First-principles data

Formula; Symmetry; System; Theory; Remark; Result
MnBe3Se4; P-43m; -; HSE; not the ground state; average electron effective mass 0.48 m_e
powellite (calcium molybdate); -; (101) surface plane, 4.7 Å thick film; HSE; -; "nearest-neighbor distance averaged over all atoms 1.837 Å; slab thickness between the outermost nuclei 4.280 Å; smallest interatomic separation 1.734 Å"
cubic Cs2OsZnC6N6; Fm-3m, No. 225; rhodium at the osmium position, 1/4 substitution; HSE; -; "computed max. energy gap near EF 3.402 eV; computed E_gap (HOMO-LUMO) 1.643 eV; total magnetic moment per cell 1 Bohr magnetons; maximum local spin moment 0.591 Bohr magnetons"
monoclinic Zr6AlGa2N3; C2/m, No. 12; -; r²SCAN+D3(BJ); -; cell volume per atom 16.0 Å^3/atom
(11-20)-oriented trigonal HgZnSeTe surface; P3m1, No. 156; 10.7 Å thick film; r²SCAN; -; "nearest-neighbor distance averaged over all atoms 2.580 Å; slab thickness between the outermost nuclei 9.753 Å; smallest interatomic separation 2.400 Å"
CdHgSe2; I-42d; As substituting for Se, 1 in 16; r²SCAN; -; "lattice parameter a 6.110 Å; cell parameter along the c axis 12.46 Å; average distance from the dopant site to its 4 nearest neighbors 2.580 Å; volume change per atom -0.370 %"
IrNi4; -; (100)-cut slab, film thickness ~8 Å, {310}-oriented with respect to the parent cubic axes; r²SCAN; doubtful; work function Φ 4.74 eV
monoclinic NaCuMnSe2; Cm, No. 8; neutral selenium-on-copper antisite defect, 30-atom simulation cell, with respect to the elemental phases; BEEF-vdW; doubtful: it includes the strain energy of another functional's geometry; formation energy 1.87 eV
(001)-oriented orthorhombic Sr3In2P4 surface; Pnnm, No. 58; 8.6 Å thick film; GGA-PBEsol; -; ionization potential (IP) 3.94 eV
tetragonal MgZr2Al; I4/mmm, No. 139; neutral hydrogen interstitial, 32-atom simulation cell, with respect to the elemental phases; PET-OMat-S (machine-learned potential); -; formation energy -0.46 eV
hexagonal Mg3Y3PtPd2; P-62m, No. 189; -; MS-PBEl; doubtful: it includes the strain energy of another functional's geometry; ΔHf -0.80 eV/atom
rhombohedral RbTlC2O6; R-3, No. 148; -; HSE; -; "computed max. energy gap near EF 3.450 eV; computed E_gap (HOMO-LUMO) 3.450 eV"
HfZr2STe5; Cm; sheet, 2 layers; HSE03; -; computed energy gap 0.00 eV
monoclinic HfTi2Ru6Fe3C3; C2/m, No. 12; -; vdW-DF2; doubtful: it includes the strain energy of another functional's geometry; mixing enthalpy with respect to P4/mmm HfRu2FeC and P4/mmm TiRu2FeC 2.922 meV atom⁻¹
La3Co3Sb; P63/m; (0001) surface, 8.5 Å film; HSE; doubtful; work function Φ 2.87 eV
Mg4BiSbP2O12; Amm2; -; r²SCAN; doubtful; hole eff. mass (directional harmonic avg.) 2.885 m_e
hexagonal HfZrN2; P6_3/mmc, No. 194; -; GGA-PBEsol; -; minimum optical phonon frequency ω_min at the Γ point (imaginary modes negative) 82.89 1/cm
hexagonal Zr3InN2; P6_3/mmc, No. 194; boron at the nitrogen position, 1/12 substitution; r²SCAN; -; density of electronic states g(E) within roughly 0.4 eV on either side of the Fermi level 0.438 states/eV per atom
tetragonal Cs3MnCl5; I4/mcm, No. 140; neutral vacant chlorine site (next to 6 Cs), 36-atom supercell; HSE; -; "computed max. energy gap near EF 5.027 eV; computed E_gap (HOMO-LUMO) 0.103 eV; total magnetic moment per cell 19 Bohr magnetons; maximum local spin moment 4.448 Bohr magnetons"
(001)-oriented orthorhombic RuGa2 surface; Fddd, No. 70; 13.0 Å thick film; mBEEF; -; work function Φ 4.52 eV
orthorhombic NbMo3S4Se4; Pmm2, No. 25; neutral selenium-on-molybdenum antisite defect (site 1 of 3), 24-atom supercell; r²SCAN+D3(BJ); -; "mean outward displacement of first-shell atoms from the defect site 0.102 Å; greatest distance moved by any host atom 0.209 Å"
(001)-oriented monoclinic La2Pd2Au3 surface; C2/m, No. 12; 6.7 Å thick film; SOGGA; -; surface energy per unit area 1.43 J/m2
cubic Sc6Sn2O; Fm-3m, No. 225; neutral vacant scandium site, 36-atom supercell; GGA-PBEsol; -; density of electronic states g(E) within roughly 0.4 eV on either side of the Fermi level 1.103 states/eV per atom
tetragonal SrTaIr; P4/nmm, No. 129; -; PET-MAD-S 1.6 (machine-learned potential); without LO-TO splitting; highest-frequency Γ mode without LO–TO splitting 202 1/cm
Ba2AuP; -; (110)-cut slab, slab thickness of about 8 Å, indexed in the ordered cell, P atoms nearest the surface replaced with Sb; r²SCAN; -; CBM depth below vacuum 2.86 eV
hexagonal MgIn2P2; P6_3/mmc, No. 194; -; GGA-PBEsol; -; ΔHf -0.29 eV/atom
trigonal Hf3S2Te4; P3m1, No. 156; iodine at the tellurium position (site 1 of 4), 1/16 substitution; HSE06+D3(BJ); -; density of electronic states g(E) within roughly 0.4 eV on either side of the Fermi level 0.189 states/eV per atom
Y2NiGe6; Pm; Hf substituting for Y (10-fold site), 1 in 8; PET-OMat-S (machine-learned potential); -; substitution energy 0.95 eV
(10-11)-oriented rhombohedral Pd2AuSi4 surface; R-3m, No. 166; 10.0 Å thick film; HSE; -; computed energy gap 0.00 eV
cubic Zn4STe3; P-43m, No. 215; -; r²SCAN; -; ΔHf -0.63 eV/atom
(110)-oriented monoclinic BaAgAsTe3 surface; P2_1/m, No. 11; 11.6 Å thick film; TM; -; computed energy gap 0.94 eV
trirutile nickel tantalate; -; vanadium at the nickel position, 1/4 substitution; optPBE-vdW; doubtful; "total magnetic moment per cell 3 Bohr magnetons; maximum local spin moment 2.161 Bohr magnetons"